First-principles data

r2SCAN+rVV10 gives a (110)-oriented chalcopyrite LiGaSe2 surface an ionisation energy of 6.3 eV.
r²SCAN gives intermetallic MnFe14Ga (No. 65) a computed band-gap energy of 0.0 eV.
r²SCAN predicts that holmium tantalum nitride (HoTaN2) (No. 62) (remark: −2.28 eV and −1.72 eV on other faces) has an E_ad of N using r²SCAN of -1.83 eV.
r²SCAN predicts that intermetallic DyMg2In3 (No. 65) has a B_0 of 56 GPa.
r²SCAN predicts that barium oxide (Ba2O) (No. 129) has a total magnetic moment per atom of 0.0 μ_B/atom.
r²SCAN predicts that MgIn2SnAs4H (No. 8) (spin polarisation off) has a ρ_calc of 4.79 g/cm3 and a crystal binding energy relative to isolated atoms of 2.91 eV per atom.
r²SCAN predicts that intermetallic Y2RhGa8 (No. 123) has a volume of 18 Å³ per atom.
r2SCAN+rVV10 predicts that the (010) facet of silver tin selenide (AgSn2Se3) (No. 12) has an E_vac − E_F of 4.5 eV.